Calculated properties

According to ωB97M-V//ωB97X-D3(BJ), gaseous GeH2(NH2)2 (name: diaminogermane) (remark: not checked against measurements) has a vertical ionization energy of 9.68 eV and an adiabatic ionisation energy of 8.70 eV.